aqueous Si–N bond cleavage in Si(NH2)2(OH)-NHSiH3 (Si3N4 cluster model) by H2O with the assistance of H2SO4, 3 additional explicit water molecules, 1 M preassociated etchant, associative pathway by ωB97M-V/SMD//B3LYP-D4 (remark: this method missed its lab check) => relative electronic energy of intermediate 4 (adduct, separated reactants = 0) -142.0 kJ/mol